Computed values

DFT (r2SCAN) gives cubic NiZnGe (space group F$\bar{4}$3m, no. 216) a states at the Fermi level per eV per atom of its element (Ni 3d) of 0.47, a states at the Fermi level per eV per atom of its element (Zn 3d) of 0.018, a states at the Fermi level per eV per atom of its element (Ge 4s) of 0.054 and a states at the Fermi level per eV per atom of its element (Ge 4p) of 0.50. DFT (r2SCAN) gives rhombohedral Pd$_3$Tl$_2$S$_2$ (space group R$\bar{3}$m, no. 166) a states at the Fermi level per eV per atom of its element (Pd 4d) of 0.49, a states at the Fermi level per eV per atom of its element (Tl 6s) of 0.24, a states at the Fermi level per eV per atom of its element (Tl 6p) of 0.16 and a states at the Fermi level per eV per atom of its element (S 3p) of 0.47. r2SCAN+rVV10 gives rhombohedral TiPtBi (space group R$\bar{3}$m, no. 166) a states at the Fermi level per eV per atom of its element (Ti 3d) of 0.83, a states at the Fermi level per eV per atom of its element (Pt 5d) of 0.15, a states at the Fermi level per eV per atom of its element (Bi 6s) of 0.036 and a states at the Fermi level per eV per atom of its element (Bi 6p) of 0.48. DFT (r2SCAN) gives LaIrInGa4 (space group P4/mmm) a states at the Fermi level per eV per atom of its element (Ga 4p) of 0.21. DFT (r2SCAN) predicts that orthorhombic CoGaAl$_2$ (space group Cmcm, no. 63) has a states at the Fermi level per eV per atom of its element (Co 3d) of 0.29, a states at the Fermi level per eV per atom of its element (Ga 4s) of 0.069, a states at the Fermi level per eV per atom of its element (Ga 4p) of 0.085 and a states at the Fermi level per eV per atom of its element (Al 3p) of 0.11. DFT (r2SCAN) gives trigonal YZr$_3$Al$_8$ (space group P3m1, no. 156) a states at the Fermi level per eV per atom of its element (Y 4d) of 0.65, a states at the Fermi level per eV per atom of its element (Zr 4d) of 1.01 and a states at the Fermi level per eV per atom of its element (Al 3p) of 0.084. r2SCAN+rVV10 gives orthorhombic Y$_4$SnSe$_2$S (space group Imma, no. 74) a states at the Fermi level per eV per atom of its element (Y 4d) of 0.50, a states at the Fermi level per eV per atom of its element (Sn 5s) of 0.002, a states at the Fermi level per eV per atom of its element (Sn 5p) of 0.15, a states at the Fermi level per eV per atom of its element (Se 4p) of 0.067 and a states at the Fermi level per eV per atom of its element (S 3p) of 0.047. DFT (r2SCAN) predicts that cubic HfZrZn$_2$ (space group Fm$\bar{3}$m, no. 225) has a states at the Fermi level per eV per atom of its element (Hf 5d) of 0.30, a states at the Fermi level per eV per atom of its element (Zr 4d) of 0.26 and a states at the Fermi level per eV per atom of its element (Zn 3d) of 0.005. DFT (r2SCAN) gives tetragonal HoMn$_{12}$ (space group I$\bar{4}$m2, no. 119) a states at the Fermi level per eV per atom of its element (Ho 5d) of 0.50 and a states at the Fermi level per eV per atom of its element (Mn 3d) of 0.27. DFT (r2SCAN) gives hexagonal SrPd$_4$Zn$_6$ (space group P$\bar{6}$m2, no. 187) a states at the Fermi level per eV per atom of its element (Sr 4d) of 0.68, a states at the Fermi level per eV per atom of its element (Pd 4d) of 0.19 and a states at the Fermi level per eV per atom of its element (Zn 3d) of 0.009. DFT (r2SCAN) predicts that orthorhombic BaRh$_2$Zn$_5$ (space group Immm, no. 71) has a states at the Fermi level per eV per atom of its element (Ba 5d) of 0.64, a states at the Fermi level per eV per atom of its element (Rh 4d) of 0.44 and a states at the Fermi level per eV per atom of its element (Zn 3d) of 0.010. r2SCAN+rVV10 predicts that monoclinic Ba$_5$ScS$_6$ (space group C2/m, no. 12) has a states at the Fermi level per eV per atom of its element (Ba 5d) of 0.36, a states at the Fermi level per eV per atom of its element (Sc 3d) of 0.71 and a states at the Fermi level per eV per atom of its element (S 3p) of 0.025.